At the PBEsol level, diffusion of the interstitial B along the Σ3 (111)[1-10] symmetric tilt grain boundary in CsCl-type RhAl (remark: not checked against measurements) shows a segregation energy from the same defect in bulk RhAl (negative if bound) of -3.32 eV.